Simulation summary

scandium hafnium germanide (ScHfGe) (space group P4/nmm) by r²SCAN → net magnetization 0.00 Bohr magnetons per atom
PtHg2Bi (space group Cmce) by r²SCAN → net magnetization 0.00 Bohr magnetons per atom
Ba4Ti3O10 (space group Fmm2) by r²SCAN → net magnetization 0.00 Bohr magnetons per atom
KTi6C4O4 (space group P21/m) by r²SCAN → net magnetization 0.00 Bohr magnetons per atom
magnesium zirconium nitride (MgZrN2) (space group I41/amd) by r²SCAN → net magnetization 0.00 Bohr magnetons per atom
niobium selenide (Nb9Se16) (space group P-3m1) by vdW-DF-cx → net magnetization 0.00 Bohr magnetons per atom
potassium lanthanum tantalum oxide (KLaTa2O7) (space group P4122) by PBEsol → net magnetization 0.00 Bohr magnetons per atom
Ti8MoC6Sb2 (space group Cm) by r²SCAN (remark: the magnetic order is undecided) → net magnetization 0.04 Bohr magnetons per atom
Mg8Mo16O31F (space group Cm) by r²SCAN+U → net magnetization 0.09 Bohr magnetons per atom
Cs2Ag2SnTe2S2 (space group C2/c) by r²SCAN+rVV10 → net magnetization 0.00 Bohr magnetons per atom
intermetallic Sc8RuPd5Cu2 (space group P4/nmm) by r²SCAN (remark: the magnetic order is undecided) → net magnetization 0.00 Bohr magnetons per atom
Cu5Sb2 (space group Ibam) by r²SCAN → net magnetization 0.00 Bohr magnetons per atom
copper arsenide (Cu11As) (space group P4/mmm) by r²SCAN → net magnetization 0.00 Bohr magnetons per atom
Zn2SiS4 (space group C2221) by HSEsol → net magnetization 0.00 Bohr magnetons per atom
Bi2CdO6 (space group P321) by r²SCAN → net magnetization 0.00 Bohr magnetons per atom
CuCdGeO4 (space group P4122) by HSE06 → net magnetization 0.00 Bohr magnetons per atom
silver magnesium aluminum telluride (AgMg2AlTe4) (space group I-4) by r²SCAN → net magnetization 0.00 Bohr magnetons per atom
Sr2Ti2As2OF2 (space group I4/mmm) by r²SCAN → net magnetization 0.00 Bohr magnetons per atom
intermetallic YPt2Ga (space group P63/mmc) by r²SCAN → net magnetization 0.00 Bohr magnetons per atom
CsHf6Te2 (space group I4/mmm) by r²SCAN+rVV10 → net magnetization 0.00 Bohr magnetons per atom
rubidium calcium mercury fluoride (Rb2CaHgF6) (space group P-3m1) by r²SCAN → net magnetization 0.00 Bohr magnetons per atom
KSc(CO3)2 (space group R-3) by r²SCAN → net magnetization 0.00 Bohr magnetons per atom
Li2AgAuO2 (space group Fmmm) by HSEsol → net magnetization 0.00 Bohr magnetons per atom
potassium sodium niobium telluride (KNaNb2Te4) (space group P-3m1) by r²SCAN+rVV10 → net magnetization 0.00 Bohr magnetons per atom
copper magnesium hafnium oxide (Cu2MgHfO4) (space group Pnnm) by r²SCAN → net magnetization 0.00 Bohr magnetons per atom
KHgF3 (space group Pm-3m) by r²SCAN → net magnetization 0.00 Bohr magnetons per atom
silver scandium telluride (AgScTe2) (space group P-3m1) by r²SCAN+rVV10 → net magnetization 0.00 Bohr magnetons per atom
cubic Laves phase LaIr2 by r²SCAN → net magnetization 0.00 Bohr magnetons per atom
aluminum vanadium sulfide (Al2VS4) (space group P-3m1) by r²SCAN+rVV10 → net magnetization 0.00 Bohr magnetons per atom
titanium vanadium aluminum boride (TiV2AlB4) (space group P63/mmc) by r²SCAN → net magnetization 0.00 Bohr magnetons per atom
intermetallic La2NiAg2 (space group I4/mmm) by r²SCAN → net magnetization 0.00 Bohr magnetons per atom
ScH2I (space group Pcca) by r²SCAN → net magnetization 0.00 Bohr magnetons per atom